| crystal | space group | system | experimental value | method | E_form [eV/atom] |
|---|---|---|---|---|---|
| U3ReO12 | Im-3m | - | - | GGA-PBEsol | -2.68 |
| η-AuSn4 | Ccce | started as Ccce | AuSn4 (phase not stated): formation enthalpy -9.25 kcal/mol (298.15 K) | TM | -0.16 |
| BiInSe2 | R-3m | - | - | HSE | -0.39 |
| ZrNbVN3 | Imm2 | - | - | GGA-PBEsol | -1.41 |